Relaxed structures from a DFT study of the reaction O-SiMe2(OMe)* + O3 → O-SiMe(OMe)(OOOMe)* (oxidant's insertion; following O-H* + SiMe2(OMe)2 → O-SiMe2(OMe)* + MeOH; the grafted Si is bonded to one O of the surface) on α-cristobalite SiO2(101) with 4.9 single silanols per nm²

They can include metastable forms and reference structures, such as a clean host or a free molecule. Learned potentials proposed many of the starting structures, and made any amorphous part.

A slab (C3H24O68Si33), relaxed in r2SCAN+rVV10 with the first 40 atoms held:
128
Lattice="12.8567 0 0 -2.0524 12.6918 0 0 0 27.5" pbc="T T F"
H 7.08 2.814 6
H 3.353 5.987 6
H -0.375 9.16 6
H 8.755 12.333 6
H 1.73 0.184 6.474
H 10.859 3.357 6.474
H 7.132 6.53 6.474
H 3.405 9.703 6.474
O 5.86 1.102 7.332
O 2.133 4.275 7.332
O 11.262 7.448 7.332
O 7.535 10.621 7.332
Si 6.589 2.542 7.355
Si 2.862 5.715 7.355
Si -0.866 8.888 7.355
Si 8.264 12.061 7.355
Si 2.254 0.294 7.843
O 9.266 0.518 7.774
Si 11.383 3.467 7.843
O 5.539 3.691 7.774
Si 7.656 6.64 7.843
O 1.812 6.864 7.774
Si 3.929 9.813 7.843
O 10.942 10.037 7.774
O 0 2.816 7.898
O 9.129 5.989 7.898
O 5.402 9.162 7.898
O 1.675 12.335 7.898
Si 5.232 0.017 8.345
O 2.383 1.84 8.29
Si 1.505 3.19 8.345
O 11.512 5.013 8.29
Si 10.634 6.363 8.345
O 7.785 8.186 8.29
Si 6.907 9.536 8.345
O 4.058 11.358 8.29
O 7.806 2.577 8.414
O 4.078 5.75 8.414
O 0.351 8.923 8.414
O 9.48 12.096 8.414
Si 9.103 1.721 8.845
Si 10.774 11.24 8.848
O 10.409 2.672 8.865
Si 5.378 4.89 8.851
O 6.679 5.848 8.864
Si 1.652 8.068 8.861
O 2.956 9.019 8.863
O -0.774 12.188 8.867
O 5.277 0.641 9.831
O 1.541 3.803 9.837
O 10.67 7.007 9.823
O 6.926 10.166 9.829
O 8.882 1.148 10.335
O 5.197 4.287 10.338
O 10.52 10.685 10.345
O 1.473 7.541 10.383
O 9.226 5.322 11.217
O 1.776 11.646 11.219
Si 4.613 0.372 11.273
O 0.093 2.143 11.271
Si 0.904 3.546 11.295
Si 10.009 6.738 11.264
O 5.493 8.519 11.288
Si 6.278 9.934 11.284
O 3.585 1.573 11.601
O -0.104 4.764 11.63
O 8.986 7.935 11.616
O 5.279 11.151 11.622
Si 9.405 1.35 11.85
Si 5.684 4.499 11.868
Si 1.938 7.724 11.928
Si 11.046 10.847 11.862
O 10.865 0.689 12.017
O -0.336 10.216 11.981
O 7.165 3.9 12.11
O 9.562 2.912 12.236
O 5.786 6.069 12.214
O 3.412 7.117 12.168
O -1.682 12.396 12.322
O 5.757 0.379 12.418
Si 12.388 1.088 12.366
O 2.064 3.54 12.42
Si 8.71 4.279 12.352
O 11.169 6.741 12.392
Si 4.972 7.45 12.395
O 2.02 9.276 12.386
O 7.46 9.948 12.39
Si 1.173 10.654 12.355
O 8.359 0.611 12.83
Si 3.4 2.685 12.769
O 4.647 3.715 12.825
Si -0.362 5.891 12.762
Si 8.758 9.063 12.755
O 10.042 10.044 12.849
Si 5.065 12.267 12.775
O 0.893 6.906 12.859
O 12.524 1.788 13.829
O 8.93 4.963 13.819
O 1.199 11.458 13.764
O 5.207 8.039 13.891
H 3.162 0.981 14.169
O 3.235 1.945 14.202
H 9.836 4.924 14.156
O -0.712 5.174 14.183
H 6.125 8.194 14.15
O 8.403 8.349 14.178
O 4.93 11.542 14.198
H -0.32 4.307 14.339
H 8.726 7.451 14.309
H 0.168 1.303 14.5
H 1.812 11.181 14.496
H 3.379 8.764 15.173
O -1.375 11.551 15.263
O -0.855 12.683 15.549
H 5.257 1.033 15.571
H 1.667 9.053 15.569
O -0.739 10.531 15.61
O 2.842 10.728 15.662
Si 4.302 11.524 15.709
C 2.695 9.309 15.825
C 5.983 0.561 16.237
H 6.89 1.17 16.215
H 5.654 9.59 16.403
C 5.478 10.595 16.791
H 6.442 11.108 16.825
H 2.879 9.034 16.865
H 5.577 0.593 17.25
H 5.108 10.506 17.815

A slab (C3H24O65Si33), relaxed in r2SCAN+rVV10 with the first 40 atoms held:
125
Lattice="12.8567 0 0 -2.0524 12.6918 0 0 0 27.5" pbc="T T F"
H 7.08 2.814 6
H 3.353 5.987 6
H -0.375 9.16 6
H 8.755 12.333 6
H 1.73 0.184 6.474
H 10.859 3.357 6.474
H 7.132 6.53 6.474
H 3.405 9.703 6.474
O 5.86 1.102 7.332
O 2.133 4.275 7.332
O 11.262 7.448 7.332
O 7.535 10.621 7.332
Si 6.589 2.542 7.355
Si 2.862 5.715 7.355
Si -0.866 8.888 7.355
Si 8.264 12.061 7.355
Si 2.254 0.294 7.843
O 9.266 0.518 7.774
Si 11.383 3.467 7.843
O 5.539 3.691 7.774
Si 7.656 6.64 7.843
O 1.812 6.864 7.774
Si 3.929 9.813 7.843
O 10.942 10.037 7.774
O 0 2.816 7.898
O 9.129 5.989 7.898
O 5.402 9.162 7.898
O 1.675 12.335 7.898
Si 5.232 0.017 8.345
O 2.383 1.84 8.29
Si 1.505 3.19 8.345
O 11.512 5.013 8.29
Si 10.634 6.363 8.345
O 7.785 8.186 8.29
Si 6.907 9.536 8.345
O 4.058 11.358 8.29
O 7.806 2.577 8.414
O 4.078 5.75 8.414
O 0.351 8.923 8.414
O 9.48 12.096 8.414
Si 9.107 1.721 8.849
Si 10.774 11.238 8.849
O 10.408 2.677 8.863
Si 5.377 4.889 8.854
O 6.678 5.847 8.865
Si 1.652 8.069 8.861
O 2.956 9.019 8.863
O -0.774 12.188 8.866
O 5.283 0.642 9.829
O 1.531 3.828 9.826
O 10.661 7.008 9.822
O 6.912 10.164 9.83
O 8.931 1.15 10.348
O 5.183 4.287 10.341
O 10.519 10.671 10.339
O 1.471 7.549 10.385
O 0.075 2.161 11.239
O 9.166 5.364 11.219
O 1.752 11.66 11.207
Si 4.596 0.38 11.26
Si 0.868 3.574 11.269
Si 9.976 6.766 11.256
O 5.468 8.536 11.306
Si 6.257 9.951 11.286
O 3.568 1.592 11.559
O -0.14 4.789 11.609
O 8.97 7.981 11.594
O 5.263 11.179 11.61
Si 9.402 1.389 11.878
Si 5.645 4.5 11.88
Si 1.915 7.744 11.935
Si 11.038 10.862 11.859
O -0.348 10.226 11.993
O 7.127 3.915 12.138
O 10.862 0.764 12.151
O 9.531 2.959 12.233
O 5.737 6.07 12.223
O 3.385 7.137 12.198
O -1.679 12.423 12.254
O 5.727 0.395 12.419
Si 12.415 1.119 12.376
O 2.028 3.571 12.397
Si 8.67 4.318 12.359
O 11.13 6.759 12.39
Si 4.948 7.464 12.412
O 2.002 9.297 12.391
O 7.437 9.976 12.392
Si 1.157 10.678 12.36
Si 3.345 2.687 12.732
Si -0.397 5.911 12.75
Si 8.74 9.096 12.748
O 8.326 0.649 12.824
O 4.608 3.696 12.831
O 10.021 10.079 12.846
Si 5.045 12.291 12.767
O 0.857 6.926 12.853
O -0.201 1.798 13.841
O 8.898 5.005 13.822
O 1.211 11.501 13.755
O 5.203 8.046 13.906
H 3.176 0.938 14.098
O 3.034 1.897 14.124
H 0.707 1.758 14.171
H 9.807 4.97 14.153
O -0.747 5.185 14.167
H 6.125 8.207 14.152
O 8.384 8.36 14.159
O 4.918 11.56 14.187
H -0.383 4.305 14.313
H 8.708 7.461 14.284
H 1.803 11.202 14.492
H 3.383 8.784 15.17
H 5.246 1.05 15.539
H 1.674 9.061 15.585
O 2.84 10.744 15.668
Si 4.297 11.545 15.701
C 2.703 9.323 15.83
C 5.966 0.584 16.216
H 6.87 1.197 16.201
H 5.656 9.624 16.41
C 5.482 10.634 16.787
H 6.445 11.146 16.81
H 2.9 9.048 16.867
H 5.547 0.621 17.223
H 5.117 10.555 17.813

A slab (C3H24O68Si33), relaxed in r2SCAN+rVV10 with the first 40 atoms held:
128
Lattice="12.8567 0 0 -2.0524 12.6918 0 0 0 27.5" pbc="T T F"
H 7.08 2.814 6
H 3.353 5.987 6
H -0.375 9.16 6
H 8.755 12.333 6
H 1.73 0.184 6.474
H 10.859 3.357 6.474
H 7.132 6.53 6.474
H 3.405 9.703 6.474
O 5.86 1.102 7.332
O 2.133 4.275 7.332
O 11.262 7.448 7.332
O 7.535 10.621 7.332
Si 6.589 2.542 7.355
Si 2.862 5.715 7.355
Si -0.866 8.888 7.355
Si 8.264 12.061 7.355
Si 2.254 0.294 7.843
O 9.266 0.518 7.774
Si 11.383 3.467 7.843
O 5.539 3.691 7.774
Si 7.656 6.64 7.843
O 1.812 6.864 7.774
Si 3.929 9.813 7.843
O 10.942 10.037 7.774
O 0 2.816 7.898
O 9.129 5.989 7.898
O 5.402 9.162 7.898
O 1.675 12.335 7.898
Si 5.232 0.017 8.345
O 2.383 1.84 8.29
Si 1.505 3.19 8.345
O 11.512 5.013 8.29
Si 10.634 6.363 8.345
O 7.785 8.186 8.29
Si 6.907 9.536 8.345
O 4.058 11.358 8.29
O 7.806 2.577 8.414
O 4.078 5.75 8.414
O 0.351 8.923 8.414
O 9.48 12.096 8.414
Si 9.109 1.721 8.849
Si 5.378 4.891 8.849
O 10.407 2.68 8.862
O 6.678 5.849 8.863
Si 1.651 8.065 8.856
O 2.953 9.02 8.863
Si 10.775 11.238 8.85
O -0.775 12.189 8.865
O 5.236 0.639 9.837
O 1.532 3.842 9.817
O 10.668 7.016 9.818
O 6.915 10.165 9.831
O 5.204 4.29 10.339
O 10.529 10.668 10.34
O 8.948 1.152 10.35
O 1.472 7.488 10.356
O 0.103 2.17 11.243
O 9.166 5.393 11.221
Si 4.586 0.425 11.3
Si 0.868 3.597 11.261
Si 9.983 6.789 11.253
O 5.426 8.59 11.318
Si 6.255 9.981 11.289
O 1.725 11.716 11.307
O 3.599 1.662 11.634
O -0.164 4.797 11.588
O 8.98 8.007 11.581
O 5.293 11.233 11.608
Si 9.435 1.411 11.873
Si 5.681 4.544 11.864
Si 1.931 7.706 11.896
Si 11.057 10.861 11.858
O -0.339 10.208 12
O 10.892 0.783 12.156
O 9.565 2.986 12.205
O 7.148 3.932 12.154
O 5.801 6.122 12.168
O 3.398 7.089 12.169
O -1.654 12.423 12.24
O 2.041 9.268 12.275
O 5.761 0.446 12.414
Si 12.452 1.123 12.38
O 2.028 3.64 12.384
Si 8.695 4.334 12.357
O 11.133 6.778 12.392
Si 4.946 7.474 12.394
O 7.431 9.982 12.402
Si 1.173 10.632 12.387
Si -0.396 5.917 12.736
Si 8.747 9.113 12.742
O 8.357 0.697 12.836
Si 3.355 2.796 12.768
O 4.632 3.795 12.843
O 0.87 6.917 12.837
O 10.022 10.099 12.846
Si 5.071 12.347 12.763
O -0.148 1.792 13.844
O 8.931 4.999 13.831
O 5.188 8.019 13.909
O 1.248 11.258 13.869
H 9.846 4.97 14.147
O 8.396 8.364 14.15
H 0.758 1.728 14.18
O 3.003 2.151 14.21
O -0.747 5.187 14.153
H 6.116 8.096 14.169
O 4.965 11.628 14.19
H -0.359 4.318 14.306
H 8.77 7.487 14.288
H 1.942 10.907 14.464
H 3.674 1.587 14.632
H 6.103 2.919 15.059
O 3.209 10.132 15.34
O 5.325 1.109 15.385
H 6.712 9.745 15.632
Si 4.588 10.969 15.603
H 1.76 8.748 15.723
C 5.987 2.258 15.919
H 3.423 8.144 15.879
C 2.763 8.99 16.074
H 6.964 1.973 16.308
O 5.092 0.17 16.441
C 5.976 10.046 16.379
H 5.374 2.731 16.687
O 4.29 12.187 16.729
H 5.629 9.153 16.9
H 2.722 9.203 17.145
H 6.483 10.681 17.107

A slab (C3H24O68Si33), relaxed in r2SCAN+rVV10 with the first 40 atoms held:
128
Lattice="12.8567 0 0 -2.0524 12.6918 0 0 0 27.5" pbc="T T F"
H 7.08 2.814 6
H 3.353 5.987 6
H -0.375 9.16 6
H 8.755 12.333 6
H 1.73 0.184 6.474
H 10.859 3.357 6.474
H 7.132 6.53 6.474
H 3.405 9.703 6.474
O 5.86 1.102 7.332
O 2.133 4.275 7.332
O 11.262 7.448 7.332
O 7.535 10.621 7.332
Si 6.589 2.542 7.355
Si 2.862 5.715 7.355
Si -0.866 8.888 7.355
Si 8.264 12.061 7.355
Si 2.254 0.294 7.843
O 9.266 0.518 7.774
Si 11.383 3.467 7.843
O 5.539 3.691 7.774
Si 7.656 6.64 7.843
O 1.812 6.864 7.774
Si 3.929 9.813 7.843
O 10.942 10.037 7.774
O 0 2.816 7.898
O 9.129 5.989 7.898
O 5.402 9.162 7.898
O 1.675 12.335 7.898
Si 5.232 0.017 8.345
O 2.383 1.84 8.29
Si 1.505 3.19 8.345
O 11.512 5.013 8.29
Si 10.634 6.363 8.345
O 7.785 8.186 8.29
Si 6.907 9.536 8.345
O 4.058 11.358 8.29
O 7.806 2.577 8.414
O 4.078 5.75 8.414
O 0.351 8.923 8.414
O 9.48 12.096 8.414
Si 9.108 1.72 8.85
Si 5.379 4.892 8.846
O 10.407 2.678 8.863
O 6.679 5.85 8.863
Si 1.65 8.065 8.856
O 2.953 9.02 8.863
Si 10.775 11.237 8.85
O -0.775 12.189 8.865
O 5.233 0.636 9.839
O 1.534 3.831 9.824
O 10.665 7.016 9.819
O 6.923 10.174 9.826
O 5.208 4.29 10.335
O 10.531 10.663 10.338
O 8.939 1.15 10.352
O 1.469 7.49 10.356
O 0.098 2.16 11.247
O 9.187 5.377 11.226
Si 4.587 0.419 11.304
Si 0.872 3.583 11.268
Si 9.992 6.782 11.258
O 5.439 8.583 11.293
Si 6.261 9.977 11.28
O 1.737 11.706 11.318
O 3.603 1.657 11.645
O -0.156 4.786 11.598
O 8.979 7.99 11.596
O 5.291 11.224 11.6
Si 9.432 1.392 11.875
Si 5.689 4.552 11.855
Si 1.941 7.701 11.895
Si 11.063 10.85 11.855
O -0.333 10.197 11.993
O 10.89 0.762 12.144
O 7.154 3.931 12.147
O 3.41 7.081 12.145
O 9.561 2.965 12.218
O 5.816 6.128 12.162
O -1.65 12.413 12.239
O 2.052 9.262 12.28
O 5.768 0.444 12.414
Si 12.448 1.106 12.377
O 2.025 3.612 12.4
Si 8.703 4.322 12.359
O 11.147 6.776 12.39
Si 4.954 7.478 12.38
O 7.435 9.979 12.394
Si 1.176 10.62 12.394
Si -0.386 5.913 12.74
Si 8.748 9.108 12.746
O 8.36 0.671 12.846
Si 3.37 2.795 12.777
O 4.639 3.806 12.831
O 0.885 6.906 12.835
O 10.028 10.089 12.844
Si 5.068 12.328 12.76
O -0.169 1.768 13.848
O 8.931 4.981 13.837
O 5.183 8.042 13.885
O 1.214 11.242 13.876
H 6.107 8.185 14.135
H 0.724 1.678 14.208
O 3.07 2.163 14.237
H 9.846 4.964 14.152
O -0.746 5.191 14.158
O 8.391 8.382 14.163
O 4.932 11.575 14.172
H -0.336 4.338 14.334
H 8.753 7.502 14.311
H 6.54 2.954 14.464
H 1.945 11.018 14.487
H 3.809 1.73 14.69
O 5.635 1.389 15.315
C 6.547 2.483 15.447
H 7.545 2.106 15.673
O 3.093 10.622 15.698
Si 4.624 11.206 15.704
H 6.86 10.246 16.011
H 6.201 3.179 16.211
H 5.59 9.043 16.247
C 5.872 10.078 16.443
O 5.558 0.699 16.564
H 1.408 9.948 16.633
O 4.689 12.56 16.701
C 2.433 10.203 16.896
H 2.925 9.322 17.312
H 5.944 10.217 17.523
H 2.426 11.007 17.635

A slab (C3H24O68Si33), relaxed in r2SCAN+rVV10 with the first 40 atoms held:
128
Lattice="12.8567 0 0 -2.0524 12.6918 0 0 0 27.5" pbc="T T F"
H 7.08 2.814 6
H 3.353 5.987 6
H -0.375 9.16 6
H 8.755 12.333 6
H 1.73 0.184 6.474
H 10.859 3.357 6.474
H 7.132 6.53 6.474
H 3.405 9.703 6.474
O 5.86 1.102 7.332
O 2.133 4.275 7.332
O 11.262 7.448 7.332
O 7.535 10.621 7.332
Si 6.589 2.542 7.355
Si 2.862 5.715 7.355
Si -0.866 8.888 7.355
Si 8.264 12.061 7.355
Si 2.254 0.294 7.843
O 9.266 0.518 7.774
Si 11.383 3.467 7.843
O 5.539 3.691 7.774
Si 7.656 6.64 7.843
O 1.812 6.864 7.774
Si 3.929 9.813 7.843
O 10.942 10.037 7.774
O 0 2.816 7.898
O 9.129 5.989 7.898
O 5.402 9.162 7.898
O 1.675 12.335 7.898
Si 5.232 0.017 8.345
O 2.383 1.84 8.29
Si 1.505 3.19 8.345
O 11.512 5.013 8.29
Si 10.634 6.363 8.345
O 7.785 8.186 8.29
Si 6.907 9.536 8.345
O 4.058 11.358 8.29
O 7.806 2.577 8.414
O 4.078 5.75 8.414
O 0.351 8.923 8.414
O 9.48 12.096 8.414
Si 9.109 1.721 8.849
Si 5.378 4.891 8.848
Si 10.774 11.237 8.848
O 10.408 2.679 8.863
O 6.678 5.849 8.864
Si 1.651 8.066 8.858
O 2.954 9.02 8.863
O -0.774 12.186 8.867
O 5.237 0.64 9.833
O 1.548 3.832 9.823
O 10.676 7.008 9.821
O 6.907 10.172 9.831
O 5.201 4.287 10.336
O 10.506 10.66 10.33
O 8.946 1.151 10.351
O 1.475 7.511 10.369
O 0.153 2.12 11.231
O 9.212 5.338 11.213
Si 4.611 0.396 11.3
Si 0.9 3.556 11.269
Si 10.008 6.746 11.259
O 5.491 8.533 11.308
Si 6.286 9.942 11.3
O 1.802 11.66 11.317
O -0.146 4.741 11.609
O 8.99 7.946 11.605
O 3.597 1.602 11.66
O 5.29 11.152 11.684
Si 11.075 10.82 11.836
Si 9.464 1.376 11.869
Si 5.697 4.509 11.859
Si 1.947 7.688 11.911
O -0.313 10.167 11.901
O 10.927 0.751 12.113
O 7.168 3.894 12.112
O 3.423 7.076 12.146
O 9.581 2.943 12.241
O 5.816 6.079 12.205
O -1.627 12.375 12.245
O 5.81 0.456 12.384
Si 12.484 1.078 12.364
O 2.053 3.593 12.402
Si 8.709 4.295 12.352
O 11.166 6.739 12.39
Si 4.972 7.443 12.393
O 2.044 9.238 12.359
O 7.48 9.957 12.391
Si 1.168 10.602 12.379
Si -0.371 5.873 12.746
O 8.417 0.62 12.835
Si 3.38 2.749 12.786
O 4.653 3.751 12.833
O 0.902 6.864 12.838
Si 8.78 9.071 12.752
O 10.071 10.038 12.84
Si 5.091 12.326 12.776
O -0.137 1.751 13.831
O 8.913 4.986 13.819
O 1.092 11.282 13.834
O 5.184 8.011 13.901
H 0.762 1.675 14.181
O 3.056 2.114 14.241
H 9.815 4.94 14.165
O -0.719 5.154 14.169
H 6.098 8.192 14.159
O 8.424 8.345 14.169
O 4.878 11.688 14.247
H -0.353 4.274 14.311
H 8.74 7.441 14.283
H 3.694 1.49 14.626
H 1.719 11.086 14.556
O 6.255 1.714 15.037
H 5.637 4.154 15.327
H 3.714 9.068 15.419
O 5.224 0.719 15.476
Si 4.092 12.008 15.626
O 2.873 10.935 15.838
O 6.591 2.496 16.142
C 5.636 3.558 16.239
H 2.107 9.07 16.183
C 3.083 9.552 16.165
H 4.643 3.153 16.437
H 8.032 0.195 16.88
C 5.273 12.069 17.026
H 5.98 4.148 17.087
H 5.845 11.141 17.086
H 3.539 9.467 17.154
H 4.759 12.225 17.975

A slab (C3H24O68Si33), relaxed in r2SCAN+rVV10 with the first 40 atoms held:
128
Lattice="12.8567 0 0 -2.0524 12.6918 0 0 0 27.5" pbc="T T F"
H 7.08 2.814 6
H 3.353 5.987 6
H -0.375 9.16 6
H 8.755 12.333 6
H 1.73 0.184 6.474
H 10.859 3.357 6.474
H 7.132 6.53 6.474
H 3.405 9.703 6.474
O 5.86 1.102 7.332
O 2.133 4.275 7.332
O 11.262 7.448 7.332
O 7.535 10.621 7.332
Si 6.589 2.542 7.355
Si 2.862 5.715 7.355
Si -0.866 8.888 7.355
Si 8.264 12.061 7.355
Si 2.254 0.294 7.843
O 9.266 0.518 7.774
Si 11.383 3.467 7.843
O 5.539 3.691 7.774
Si 7.656 6.64 7.843
O 1.812 6.864 7.774
Si 3.929 9.813 7.843
O 10.942 10.037 7.774
O 0 2.816 7.898
O 9.129 5.989 7.898
O 5.402 9.162 7.898
O 1.675 12.335 7.898
Si 5.232 0.017 8.345
O 2.383 1.84 8.29
Si 1.505 3.19 8.345
O 11.512 5.013 8.29
Si 10.634 6.363 8.345
O 7.785 8.186 8.29
Si 6.907 9.536 8.345
O 4.058 11.358 8.29
O 7.806 2.577 8.414
O 4.078 5.75 8.414
O 0.351 8.923 8.414
O 9.48 12.096 8.414
Si 9.108 1.72 8.849
Si 5.379 4.892 8.846
Si 10.775 11.237 8.849
O 10.407 2.679 8.864
O 6.679 5.85 8.863
Si 1.651 8.065 8.856
O 2.953 9.02 8.863
O -0.775 12.189 8.865
O 5.232 0.638 9.838
O 1.533 3.83 9.826
O 10.663 7.016 9.82
O 6.924 10.177 9.825
O 8.939 1.144 10.349
O 5.21 4.288 10.333
O 10.532 10.659 10.335
O 1.473 7.49 10.356
O 9.189 5.385 11.239
Si 4.589 0.428 11.305
O 0.093 2.171 11.258
Si 0.873 3.589 11.273
Si 9.994 6.789 11.262
O 5.443 8.59 11.297
Si 6.263 9.984 11.28
O 1.739 11.715 11.328
O 3.607 1.667 11.643
O -0.148 4.798 11.603
O 8.984 7.999 11.603
O 5.293 11.231 11.6
Si 11.071 10.852 11.849
Si 9.437 1.389 11.87
Si 5.696 4.554 11.852
Si 1.95 7.706 11.892
O -0.326 10.195 11.986
O 10.893 0.754 12.138
O 7.159 3.929 12.144
O 3.418 7.083 12.144
O 9.57 2.964 12.202
O 5.826 6.131 12.15
O -1.638 12.416 12.224
O 2.064 9.268 12.272
O 5.771 0.456 12.412
Si 12.449 1.103 12.377
O 2.027 3.615 12.406
Si 8.709 4.317 12.36
O 11.152 6.786 12.392
Si 4.962 7.478 12.378
O 7.439 9.991 12.392
Si 1.18 10.62 12.395
Si -0.379 5.927 12.742
Si 8.752 9.123 12.747
O 8.365 0.676 12.847
Si 3.377 2.804 12.778
O 4.644 3.816 12.831
O 0.894 6.918 12.838
O 10.036 10.099 12.844
Si 5.069 12.337 12.759
O 8.935 4.951 13.847
O -0.172 1.744 13.857
O 5.196 8.033 13.887
O 1.205 11.226 13.884
H 6.12 8.172 14.134
H 0.718 1.647 14.22
O 3.09 2.171 14.24
H 9.851 4.937 14.16
O -0.74 5.215 14.165
O 8.388 8.411 14.169
O 4.924 11.583 14.17
H -0.286 4.392 14.375
H 8.812 7.571 14.368
H 6.595 3.054 14.493
H 1.943 11.025 14.491
H 3.848 1.77 14.694
O 5.691 1.465 15.297
C 6.59 2.564 15.466
H 7.587 2.193 15.703
O 3.095 10.674 15.732
Si 4.629 11.246 15.712
H 6.875 10.33 16.076
H 6.223 3.242 16.237
H 5.626 9.089 16.205
O 5.588 0.759 16.534
C 5.874 10.12 16.458
H 1.394 10.092 16.699
O 4.714 12.617 16.683
C 2.43 10.317 16.946
H 2.893 9.431 17.386
H 5.895 10.214 17.544
H 2.458 11.142 17.661
